Computed values

Formula; System; Method; Remark; d(B-O) of the new bond, product [Å]; d(Cl-Al) of the new bond, product [Å]
α-Al2O3(0001) with no adsorbates; reaction BCl3 → BCl2* + Cl* (dissociative adsorption), 1.37 nm² cell; r²SCAN+rVV10; the product has a lower form; 1.31; 2.13